Calculated properties

With HSE06@PBE, we obtain for β-yttrium pyrosilicate(110) (10.7 Å film) an ionization potential of 7.65 eV.
When MoTe2 (P63/mmc) is measured, the ionisation energy is 4.9 eV ((0001) face, photoemission). Calculations on a 2D sheet of 3R-molybdenum ditelluride in R3m, No. 160 (1 layer) with rev-vdW-DF2 yield an ionization potential of 5.10 eV.